Task: estimate the CCSD(T)//ωB97X-D3(BJ) result for the gas-phase dissociative electron attachment e⁻ + MnO3Cl → MnO2Cl + O⁻ (remark: not checked against measurements; some of this molecule's thresholds have a large triples correction; a ground state's spin is unsure; spin-contaminated).
Answer: thermochemical reaction threshold ΔE(0 K) 2.35 eV